1. BN/SiH heterobilayer: r²SCAN+rVV10 binding energy between the layers 10.0 meV Å⁻², interlayer distance d 2.68 Å, interface dipole energy -0.0979 eV
2. TiN(100) on top of GdGaO3(100): r²SCAN+rVV10 shortest interatomic distance across the interface 1.93 Å, interface dipole potential -0.512 eV
3. Au/a-SiO2 stack: r²SCAN with HSE06 band edges (remark: a learned potential made the glass; doubtful) barrier height Φ_Bp 4.34 eV
4. PrN(100)/La2Zr2O7(110) junction: r²SCAN+rVV10 with HSE06 band edges (remark: 4f levels left out) valence band lineup (PrN measured from La2Zr2O7) 2.72 eV, conduction band lineup (PrN measured from La2Zr2O7) -2.41 eV
5. rhombohedral Ga2O3(01-12) on top of AlP(110): r²SCAN+rVV10 separation work 1.44 J m-2, shortest interatomic distance across the interface 1.70 Å, interface dipole potential -1.01 eV
6. Cu with F in solid solution (800 K): r²SCAN ΔG_seg (bulk → GB) -0.884 eV, lowest site segregation energy ΔE_seg -1.23 eV, excess volume per solute atom 0.606 Å³
7. Na(110) on top of Mo5Ge3(110): r²SCAN+rVV10 separation work 1.39 J m-2, shortest interatomic distance across the interface 2.85 Å, work function difference (Na minus Mo5Ge3) -1.97 eV
8. MoN(11-20) on top of rhombohedral MoS2(0001): r²SCAN+rVV10 shortest interatomic distance across the interface 2.48 Å, interface dipole potential -0.712 eV
9. V(100) on top of Ta4N5(001): r²SCAN+rVV10 separation work 5.17 J m-2, shortest interatomic distance across the interface 1.94 Å, work function difference (V minus Ta4N5) 0.947 eV
10. GaP(110) on top of Sc2S3(001): r²SCAN+rVV10 separation work 1.24 J m-2, shortest interatomic distance across the interface 2.36 Å, interface dipole potential 0.645 eV
11. F-43m CdSe(111)A on P63/mmc WS2(0001): r²SCAN+rVV10 with HSE06 band edges valence band lineup (CdSe measured from WS2) 0.317 eV, conduction band lineup (CdSe measured from WS2) 0.203 eV
12. Al(111) on top of TiSi2(111) [Fddd], coincidence cell 3: r²SCAN+rVV10 separation work 1.73 J m-2, shortest interatomic distance across the interface 2.43 Å, work function difference (Al minus TiSi2) -0.460 eV
13. AlAs(110)/AuI(001) junction: r²SCAN+rVV10 with HSE06 band edges valence band lineup (AlAs measured from AuI) -0.456 eV, conduction band lineup (AlAs measured from AuI) -0.578 eV
14. MgMoN2(10-12)/monoclinic Ga2O3(100) junction: r²SCAN+rVV10 with HSE06 band edges valence band lineup (MgMoN2 measured from Ga2O3) 3.88 eV, conduction band lineup (MgMoN2 measured from Ga2O3) 0.996 eV
15. FeCo(110)/AlP(110): r²SCAN+rVV10 with HSE06 band edges (remark: this method failed a lab check: a barrier's change between two metals on one substrate) barrier height Φ_Bn 0.525 eV, barrier height Φ_Bp 1.74 eV
16. YOBr/Mo0.5W0.5Te2 heterobilayer: r²SCAN+rVV10 with HSE06 band edges (remark: this method failed a lab check: barrier for holes) valence band lineup (Mo0.5W0.5Te2 measured from YOBr) 3.14 eV
17. AlLa3O6 (space group Cmc2_1, No. 36): r²SCAN ρ 5.76 g/cm³, formation energy with respect to competing phases 23 meV/atom, atomization energy per atom 6.87 eV/atom
18. Al0.6875Ga0.3125As0.5P0.5/In0.3125Ga0.6875P, (001) orientation, at the in-plane lattice constant of In0.5625Ga0.4375P: HSE06 + SOC conduction band lineup (In0.3125Ga0.6875P measured from Al0.6875Ga0.3125As0.5P0.5) 0.180 eV, valence band lineup (Al0.6875Ga0.3125As0.5P0.5 measured from In0.3125Ga0.6875P) -0.136 eV, calculated band gap of Al0.6875Ga0.3125As0.5P0.5 1.82 eV, calculated band gap of In0.3125Ga0.6875P 1.86 eV
19. R-3m MgB9N(0001) on Fd-3m Ge(100): r²SCAN+rVV10 separation work 1.94 J m-2, shortest interatomic distance across the interface 2.01 Å, interface dipole potential -0.149 eV
20. Fe7GaAl4 (space group P-3m1): r²SCAN largest atom-resolved magnetic moment 2.63 μ_B, saturation magnetisation μ_0M_s 1.29 T, magnitude of the spin polarization at the Fermi level 52 %, energy advantage of parallel spin alignment over the best alternative arrangement 23 meV per magnetic atom
21. Pt(100) on top of ZnO(10-10): r²SCAN+rVV10 (remark: this method failed a lab check: work of separation) separation work 2.14 J m-2
22. Nd2O2S(01-11) on top of CuGaS2(101): r²SCAN+rVV10 separation work 0.606 J m-2, shortest interatomic distance across the interface 1.94 Å, interface dipole potential -1.06 eV
23. Pt(111)/Pd3P2S8(0001): r²SCAN+rVV10 with HSE06 band edges (remark: this method failed a lab check: a barrier's change between two metals on one substrate) barrier height Φ_Bn 1.39 eV, barrier height Φ_Bp 1.14 eV
24. YOI on MoSTe: r²SCAN+rVV10 with HSE06 band edges conduction band lineup (YOI measured from MoSTe) 0.824 eV
25. MgSe/ZnS0.25Te0.75, (001) orientation, at the in-plane lattice constant of ZnS0.25Te0.75: HSE06 + SOC conduction band lineup (ZnS0.25Te0.75 measured from MgSe) -0.0713 eV, valence band lineup (MgSe measured from ZnS0.25Te0.75) -1.63 eV, calculated band gap of MgSe 3.52 eV, calculated band gap of ZnS0.25Te0.75 1.82 eV
26. MgO(100) on top of ZrGeO4(001): r²SCAN+rVV10 separation work 0.981 J m-2, shortest interatomic distance across the interface 1.91 Å, interface dipole potential -1.59 eV
27. Mo0.75W0.25Te2 on MoTeSe: r²SCAN+rVV10 with HSE06 band edges conduction band lineup (Mo0.75W0.25Te2 measured from MoTeSe) 0.429 eV
28. AlInP2(100) [zincblende (110)] on top of CuInS2(101), coincidence cell 3: r²SCAN+rVV10 separation work 0.994 J m-2, shortest interatomic distance across the interface 2.14 Å, interface dipole potential -0.0440 eV
29. Nb5Ge3(211)/Th3N4(0001): r²SCAN+rVV10 with HSE06 band edges (remark: this method failed a lab check: a barrier's change between two metals on one substrate) barrier height Φ_Bn 0.483 eV, barrier height Φ_Bp 1.75 eV
30. CaI2 on MoSeTe: r²SCAN+rVV10 binding energy between the layers 11.1 meV Å⁻², interlayer distance d 3.94 Å, interface dipole energy -0.0605 eV
31. I4/mmm Tb2O2Te(101) on P63/mmc MoSe2(0001): r²SCAN+rVV10 separation work 0.530 J m-2, shortest interatomic distance across the interface 3.06 Å, interface dipole potential -1.46 eV
32. C2/c Ta2O5(100) on Pnma YScO3(110): r²SCAN+rVV10 with HSE06 band edges valence band lineup (Ta2O5 measured from YScO3) -0.849 eV, conduction band lineup (Ta2O5 measured from YScO3) -2.47 eV